Simulation summary

## triniobium aluminide (space group Pm-3n), freestanding NW (wire axis ∥ [100], D = 0.59 nm), periodic Al2Nb6 cell of 8 atoms, competing spin-polarized solution, site moments reaching 0.28 μ_B and adding up to 0.26 μ_B per cell
r2SCAN results
remark: magnetic here, unlike the bulk, perhaps spuriously; functionals differ widely on its moments
energy per 8-atom cell relative to the spin state with moments of up to 0.47 μB summing to 0.91 μB: -0.006 eV